First-principles data

SeSiTe (Cc, #9) was studied in the study of doping limits (r²SCAN+rVV10, against HSE06's band edges), where its p-type doping limit above the valence-band top equals -0.48 eV, its n-type doping limit below the conduction-band bottom equals 0.03 eV and its higher doping limit equals 0.03 eV.